First-principles data

Calculations on orthorhombic FrBO2 (space group Pnma) with DFT-HSE06 yield a computed minimum direct band gap of 4.87 eV.
Calculations on Mg2Ti3O8 (space group P4332) with HSEsol yield a computed minimum direct band gap of 5.37 eV, a density ρ of 3.64 g cm⁻³ and a formation energy with respect to competing phases of 39 meV/atom.